Compound  Symmetry  Case  Theory  Remark  Net moment [μB per atom]
FeNa3O4  Pmn2_1  +1.6% biaxial strain in the (001) plane  LDA+U  -  0.38
Au3Fe2C  P4_332  -  DFT-PBE  -  0.94
VTiO4  I-4m2  started as F222  PBEsol+U  -  0.17
NiO  Fm-3m  +0.8% biaxial strain in the (110) plane  DFT-PBE  not the ground state  0.90